compound; symmetry; case; functional; remark; result
rhodonite (CaMn4Si5O15); -; (100) facet, terminated by MnO over O; r2SCAN+U; -; E_surf 1.03 J m-2
Mg2ZnSe2S; Cmc2_1; missing Mg atom (v_Mg); r2SCAN with HSE06 band edges; -; "zero-phonon line energy E_ZPL for capture of an electron by the defect with charge -1 1.60 eV; reorganization energy for electron capture by the q = -1 defect 0.48 eV; average phonon energy ⟨ħω⟩ for electron trapping at a defect of charge -1 29 meV; lower bound on the HR factor for electron capture at charge -1 16.8; classical electron capture barrier for charge state -1 0.64 eV; photoluminescence peak energy for radiative recombination of a conduction-band electron with the defect in charge state -1 1.11 eV"
AuCu3-type ScIn3 (110); Pm-3m; terminated by ScIn over 2 In; r²SCAN; -; work function 3.77 eV
Rb2Li2SiO4; P-1; O self-interstitial (O_i), in the growth that favours it most; r2SCAN with HSE06 band edges; -; "E_form at the VBM (q = +1) 1.29 eV; E_form at the VBM (q = 0) 2.11 eV; E_form at the VBM (q = -1) 5.47 eV; E_form at the VBM (q = -2) 9.26 eV"
TiW; Pmmn; (011) surface, ending in TiW over TiW; r²SCAN; -; E_surf 2.86 J m-2
SrCrF6 (010); C2/m; terminated by 2 F over SrCrF2, from the bulk band edges; r2SCAN+U; -; electron affinity (EA) 7.25 eV
Pt2Sn3 (10-10); P6_3/mmc; terminated by a half layer of Sn over PtSn; r²SCAN; -; Sn surface-atom displacement along the outward normal, referenced to the slab center -0.39 angstrom
CaZn3O4; Cm; interstitial H (H_i); HSE06; -; "trap level E_t − E_v (+/0) 2.98 eV; trap depth E_c − E_t (+/0) 0.04 eV"
sulvanite-type copper tantalum telluride; -; Ta-site W (W_Ta); r2SCAN+rVV10 with HSE06 band edges; -; "number of unpaired electrons in the +1 charge state 0.00; number of unpaired electrons in the 0 charge state 1; number of unpaired electrons in the -1 charge state 2"
wurtzite AlN; P63mc; Be on Al's site next to Ca on Al's site; r²SCAN; -; lowest total energy found for defects 4.37 Å apart minus that of the nearest pair in the -2 charge state -0.06 eV
Li4UO5; I4/m; O-site S (S_O), site 8h at 0.09 0.71 0; r2SCAN with HSE06 band edges; -; FWHM at 300 K of the luminescence from electron capture by a centre of charge +1 0.54 eV
Ca5MoN5 (010); Pbcm; terminated by N over N and 2 Ca; r²SCAN; -; N surface-atom displacement along the outward normal, referenced to the slab center -0.17 angstrom
Ba4Nb2O9; P63/m; Ti on Nb's site; r2SCAN with HSE06 band edges; -; "number of unpaired electrons in the +1 charge state 0.00; number of unpaired electrons in the 0 charge state 1; number of unpaired electrons in the -1 charge state 0.00"
bixbyite indium oxide; Ia-3; O-Hf pair (O_i–Hf_In); HSE06; -; "metastable trap level E_t − E_v (+/0) 2.39 eV; metastable trap depth E_c − E_t (+/0) 0.21 eV; metastable trap level E_t − E_v (0/-) 1.75 eV; metastable trap depth E_c − E_t (0/-) 0.85 eV"
UO2Cl2; Pnma; interstitial H; r2SCAN with HSE06 band edges; -; "number of unpaired electrons in the +1 charge state 0.00; number of unpaired electrons in the 0 charge state 1"
Ca2SbF; Cmce; (110) surface, ending in Sb over Ca; r2SCAN+rVV10; -; E_surf 0.83 J m-2
TaI2Cl3; P-1; Cl-site O (O_Cl), site 2i at 0.1 0.78 0.61; r2SCAN+rVV10 with HSE06 band edges; -; FWHM at 300 K of the luminescence from electron capture by a centre of charge 0 0.43 eV
Na2Mg2NiH6; Pnma; missing Ni atom (v_Ni), in equilibrium with the phases into which the crystal would decompose; r2SCAN with HSE06 band edges; -; "E_form at the VBM (q = +2) 0.80 eV; E_form at the VBM (q = +1) 1.59 eV; E_form at the VBM (q = 0) 0.90 eV; E_form at the VBM (q = -1) 3.55 eV; E_form at the VBM (q = -2) 6.29 eV"
BaTa6O16; Amm2; missing Ba atom (v_Ba), in the growth that favours it most; r2SCAN with HSE06 band edges; By its imaginary polar vibration the perfect crystal would distort at 0 K, and these numbers are for the undistorted form; defect formation energy at mid-gap -0.29 eV
B-vanadium pentoxide; C2/c; neutral missing O atom (Va_O), site 8f at 0.11 0.44 0.98, O-rich; r²SCAN; -; formation energy 2.18 eV
Sr6ZrO8; Fm-3m; Cl on O's site, site 24e at 0.21 0 0, in the growth that favours it most; r2SCAN with HSE06 band edges; further charges may be stable; "E_form at the VBM (q = +1) -3.22 eV; E_form at the VBM (q = 0) 1.57 eV"
C-type scandium oxide; -; Zr-Mg pair (Zr_Sc–Mg_Sc); HSE06; -; "trap level E_t − E_v (+/0) 0.47 eV; trap depth E_c − E_t (+/0) 5.23 eV; trap level E_t − E_v (0/2-) 5.42 eV; trap depth E_c − E_t (0/2-) 0.27 eV"
Mn2FeWO6 (001); P1; terminated by Fe over 3 O, from the bulk band edges; HSE06; -; IP 5.03 eV
Pt0.5Sn0.5O2; P4_2/mnm; disordered solid solution; r²SCAN; The cell didn't keep the structure that is given, since the atoms of one kind of site moved 0.13 Å together, so its values are those of a distorted form; V/N 11.4 Å^3/atom